Calculations on ZrCu7Ga5 (Imm2) with r2SCAN yield a ρλ along the worst axis of 18.7 ×10⁻¹⁶ Ω m².